Computed values

## a parallel bilayer of ZrS2 on H-MoTe2 with its upper layer shifted 5/12 of the cell's long diagonal from AbA AbC stacking, sites lettered from the bottom, anions in capitals, strained to a common lattice, AbA BcA is at 1/3
r²SCAN+rVV10 results
remark: not checked against measurements; rough, as the gap is nearly or fully closed
energy relative to AbA BcA stacking: 12.12 meV per unit cell
interlayer spacing between the facing atomic planes: 3.299 Å
electrostatic potential step (vacuum above minus below): -272.4 mV

## parallel bilayer of MgCl2 on H-MoTe2 in AbA CaB stacking, site order bottom to top, uppercase = anion, coherently strained layers
rev-vdW-DF2 results
remark: not checked against measurements; sensitive to the choice of valence shells
energy relative to AbA BcA stacking: 8.05 meV per unit cell
interlayer spacing between the facing atomic planes: 3.460 Å

## parallel bilayer of PtS2 on H-MoTe2 midway between AbA BcA and AbA CaB stacking, site order bottom to top, uppercase = anion, coherently strained layers
HSE06-D3(BJ) on r²SCAN+rVV10 geometries results
remark: not checked against measurements; sensitive to the layer spacing, which this method didn't relax
energy relative to AbA BcA stacking: 60.43 meV per unit cell

## bilayer of PtSSe (S-Pt-Se from the bottom) on H-MoTe2 in AbA AbC stacking, site order bottom to top, uppercase = anion, coherently strained layers
rev-vdW-DF2 results
remark: not checked against measurements; sensitive to the choice of valence shells
energy relative to AbA BcA stacking: 126.15 meV per unit cell
interlayer spacing between the facing atomic planes: 3.850 Å

## parallel bilayer of CdI2-type ZnCl2 on H-MoTe2 in AbA CaB stacking, site order bottom to top, uppercase = anion, coherently strained layers
HSE06-D3(BJ) on r²SCAN+rVV10 geometries results
remark: not checked against measurements; sensitive to the layer spacing, which this method didn't relax
energy relative to AbA BcA stacking: 12.28 meV per unit cell